First-principles data

[PBEsol] rhombohedral nickel trialuminide (space group R-3m), +1.5% biaxial strain in the (0001) plane, other dimensions held: density of states within about 0.2 eV of the Fermi level = 0.323 states/eV per atom, energy relative to the unstrained cell = 4.396 meV/atom, mean in-plane stress, positive in tension = 3.217 GPa
[PBEsol] monoclinic Al₇Cu (space group C2/m), -3.6% biaxial strain in the (001) plane, other dimensions held: density of states within about 0.2 eV of the Fermi level = 0.354 states/eV per atom, energy relative to the unstrained cell = 29.33 meV/atom, mean in-plane stress, positive in tension = -9.259 GPa
[r2SCAN] monoclinic MoW₆Ta (space group P2/m), -1% biaxial strain in the (001) plane: density of states within about 0.2 eV of the Fermi level = 0.381 states/eV per atom
[PBE+D3(BJ)] rhombohedral vanadium(IV) sulfide (space group R3m), on the lattice of NbS2: density of states within about 0.2 eV of the Fermi level = 0.485 states/eV per atom, mean Fermi velocity = 1.580 10⁵ m/s, spin polarisation near the Fermi level = -61.83 %, largest spin moment on one atom = 0.822 μB, Drude plasma energy (mean over directions) = 1.528 eV, Drude plasma energy (in the basal plane) = 1.705 eV
[PBE] TaHfSe₄, two-dimensional crystal, -2% uniaxial strain in its plane, at right angles to a shortest lattice vector: density of states within about 0.2 eV of the Fermi level = 0.372 states/eV per atom, energy relative to the unstrained cell = 3.596 meV/atom, uniaxial stress, positive in tension = -1.519 N/m
[WC] rhombohedral ordered Ta₀.₅Nb₀.₅C (space group R-3m): density of states within about 0.2 eV of the Fermi level = 0.350 states/eV per atom, mean Fermi velocity = 7.313 10⁵ m/s
[PW91] ordered ReS₀.₅Se₁.₅, two-dimensional crystal: density of states within about 0.2 eV of the Fermi level = 0.233 states/eV per atom
[vdW-DF-cx] trigonal RhIr (space group P-3m1), on the lattice of IrPt: density of states within about 0.2 eV of the Fermi level = 1.536 states/eV per atom
[PBE] rhombohedral NiPt₃Te₄ (space group R3m): density of states within about 0.2 eV of the Fermi level = 0.493 states/eV per atom
[LDA] cubic BiNbSrNaO₆ (space group F-43m): density of states within about 0.2 eV of the Fermi level = 0.175 states/eV per atom
[PBE] hexagonal beryllium silicon nitride (space group P-6m2): density of states within about 0.2 eV of the Fermi level = 0.098 states/eV per atom
[r2SCAN] monoclinic Au₄N₃Br₂Cl (space group C2) (remark: doubtful): density of states within about 0.2 eV of the Fermi level = 0.162 states/eV per atom
[PBE] WMo3 (space group P2/m), +4.5% uniaxial strain along [100]: density of states within about 0.2 eV of the Fermi level = 0.591 states/eV per atom, mean Fermi velocity = 6.686 10⁵ m/s, energy relative to the unstrained cell = 25.91 meV/atom, uniaxial stress, positive in tension = 11.31 GPa
[PW91] rhombohedral SnIn₃Au₂ (space group R3m): density of states within about 0.2 eV of the Fermi level = 0.357 states/eV per atom
[PBE] tetragonal IrSrBaO₄ (space group I4mm): density of states within about 0.2 eV of the Fermi level = 0.564 states/eV per atom, spin polarisation near the Fermi level = -6.17 %
[RPBE] monoclinic MoTaZr₂C₄ (space group C2/m), -3% biaxial strain in the (100) plane: density of states within about 0.2 eV of the Fermi level = 0.303 states/eV per atom
[LDA (VWN)] SnSeTe (space group P3m1), -2.25% uniaxial strain along [1-100]: density of states within about 0.2 eV of the Fermi level = 0.529 states/eV per atom, mean Fermi velocity = 6.778 10⁵ m/s
[PBEsol] monoclinic Al₄Pt₃Ir (space group Pm): density of states within about 0.2 eV of the Fermi level = 0.327 states/eV per atom
[PBEsol] hexagonal barium silicide (space group P6/mmm), at 0.5 GPa: density of states within about 0.2 eV of the Fermi level = 0.572 states/eV per atom
[WC] rhombohedral bismuth iron oxide (space group R3c), +2% biaxial strain in the (10-10) plane: density of states within about 0.2 eV of the Fermi level = 0.600 states/eV per atom, spin polarisation near the Fermi level = -58.05 %, largest spin moment on one atom = 2.424 μB; vs experiment: unstrained BiFeO3 (perovskite, R3c): ordered moment 3.7 μB (for Fe, neutron diffraction)
[LDA] hexagonal ordered Ta₀.₅Nb₀.₅N (space group P-6m2), on the lattice of TaNbC2 (remark: doubtful): density of states within about 0.2 eV of the Fermi level = 0.101 states/eV per atom
[WC] tetragonal CuZr (space group P4/nmm): density of states within about 0.2 eV of the Fermi level = 0.604 states/eV per atom, mean Fermi velocity = 4.832 10⁵ m/s
[PBE] HfNbO4 (space group P-4m2): density of states within about 0.2 eV of the Fermi level = 0.663 states/eV per atom
[r2SCAN] cubic SiPd (space group F-43m): density of states within about 0.2 eV of the Fermi level = 0.420 states/eV per atom, mean Fermi velocity = 10.17 10⁵ m/s, elastic constant C11 = 98.54 GPa, elastic constant C12 = 107.9 GPa, elastic constant C44 = -11.01 GPa